Simulation summary

According to DFT (LDA), the TiTaNbC$_{3}$ (11$\bar{2}$0) surface [P3m1] (slab thickness = 4.6 Å) has a computed E$_{gap}$ of 0.00 eV.